- tetragonal Na2InAlTe4 in I-4: DD-r2SCANH with spin-orbit coupling DD-r²SCANH direct–fundamental gap difference Eg,dir − Eg 0.00 eV
- wurtzite-derived ZnSiN2: DD-r2SCANH with spin-orbit coupling DD-r²SCANH direct–fundamental gap difference Eg,dir − Eg 0.31 eV
- orthorhombic K2CuNbS4 in Fddd: DD-r2SCANH with spin-orbit coupling DD-r²SCANH direct–fundamental gap difference Eg,dir − Eg 0.20 eV
- tetragonal ordered CdTe0.5S0.5 in P-4m2: DD-r2SCANH with spin-orbit coupling DD-r²SCANH direct–fundamental gap difference Eg,dir − Eg 0.00 eV
- orthorhombic CuHgSeI in Pbam: DD-r2SCANH with spin-orbit coupling DD-r²SCANH direct–fundamental gap difference Eg,dir − Eg 0.00 eV
- AcBN2 in P-1: DD-r2SCANH with spin-orbit coupling DD-r²SCANH direct–fundamental gap difference Eg,dir − Eg 0.15 eV
- Ba2YGaTe5 in Cmc21: DD-r2SCANH with spin-orbit coupling DD-r²SCANH direct–fundamental gap difference Eg,dir − Eg 0.00 eV
- Ba2SiTe4 in P21/m: DD-r2SCANH with spin-orbit coupling DD-r²SCANH direct–fundamental gap difference Eg,dir − Eg 0.04 eV
- tetragonal BeGeAs2 in I-42d: DD-r2SCANH with spin-orbit coupling DD-r²SCANH direct–fundamental gap difference Eg,dir − Eg 0.46 eV
- monoclinic ordered Sr0.2Ca0.8O in C2/m: DD-r2SCANH with spin-orbit coupling DD-r²SCANH direct–fundamental gap difference Eg,dir − Eg 0.32 eV
- orthorhombic ordered ZnTe0.25Se0.75 in Pmn21: DD-r2SCANH with spin-orbit coupling DD-r²SCANH direct–fundamental gap difference Eg,dir − Eg 0.00 eV
- monoclinic Sn4SiSe6 in Cc: DD-r2SCANH with spin-orbit coupling DD-r²SCANH direct–fundamental gap difference Eg,dir − Eg 0.16 eV
- Sr3Be2O5 in P21/c: DD-r2SCANH with spin-orbit coupling DD-r²SCANH direct–fundamental gap difference Eg,dir − Eg 0.07 eV
- orthorhombic SrMgF4 in Cmc21: DD-r2SCANH with spin-orbit coupling DD-r²SCANH direct–fundamental gap difference Eg,dir − Eg 0.00 eV
- orthorhombic BaTi4O9 in Pmmn: DD-r2SCANH with spin-orbit coupling DD-r²SCANH direct–fundamental gap difference Eg,dir − Eg 0.25 eV
- La2Zr2O7 pyrochlore: DD-r2SCANH with spin-orbit coupling DD-r²SCANH direct–fundamental gap difference Eg,dir − Eg 0.00 eV